Calculated properties

[a mean-field microkinetic model on rev-vdW-DF2 (worse than guessing on published processes)] IrSi growth on Si-terminated IrSi(011) (unit cell with b < a < c) by thermal ALD with IrH(PF3)4 dosed first and SiH2I2 second, doses: 10 Pa for 2 s then 100 Pa for 10 s, with 5 s purges (remark: this model missed its lab check; growth from the precursor alone may be false; saturation is unsure, as dense layers rebuild the surface; no growth of IrSi, with solid SiP favoured; that may be false, as this functional puts deposition too far uphill): net Ir GPC at 200 °C = 0.00 atoms/nm², net Si GPC at 200 °C = 0.00 atoms/nm², net Ir GPC at 400 °C = 0.00 atoms/nm², net Si GPC at 400 °C = 0.0077 atoms/nm²
[a mean-field microkinetic model on RPBE//rev-vdW-DF2 (worse than guessing on published processes)] thermal Ir ALD process (precursor: (1,5-cyclooctadiene)(ethylcyclopentadienyl)iridium(I), reactants: O2 then CH3OH, substrate: Ir(111)), doses: 10 Pa for 2 s then 100 Pa for 10 s then 100 Pa for 10 s, with 5 s purges, cod: 1,5-cyclooctadiene (remark: this model missed its lab check; the model has no sink for the precursor's carbon, so any that stays limits growth; etching; that may be false, as this functional puts deposition too far uphill; etching may be this functional's error): net Ir GPC at 100 °C = -40 atoms/nm², net Ir GPC at 200 °C = -1300 atoms/nm², net Ir GPC at 300 °C = -12000 atoms/nm², net Ir GPC at 400 °C = -49000 atoms/nm²